DFT results

Y₂Cu₃Be₄ in R-3m, #166 by GGA-PBE => density 5.34 g/cm³, energy above competing phases 121 meV/atom, cohesive energy 3.87 eV/atom, states at Fermi level 0.51 per eV per atom
Na₂CuFeO₄ in C2/m, #12 by PBE+U => density 4.40 g/cm³
B₂CS in I-42d, #122 by r²SCAN => density 3.09 g/cm³, cohesive energy 5.96 eV/atom
CsNpO₄ in P4/mmm, #123 by HSE => calculated least direct gap 2.57 eV
LaIrGe in I41md by r²SCAN => net magnetic moment 0.00 μB/atom
Tb₂MnSbO₇ in Imma, #74 by r2SCAN+U+rVV10 (remark: 4f moments left out) => largest atomic moment 3.41 μB, magnetisation 0.00 T, lead of parallel spins over the best other order -1 meV per magnetic atom
CuMgMn₃Ti₃O₁₂ in P1, #1, species: O2 by r²SCAN => energy to give off O2 3.80 eV per molecule, mass that the first step gives off as O2 2.7 %
Ag₃FeSc₃RhO₉ in P3m1, #156 by r2SCAN+U => gain of the lowest order found, collinear or not, over the try's own 21.0 meV per magnetic atom, gain of a non-collinear order over the lowest collinear one 21.0 meV per magnetic atom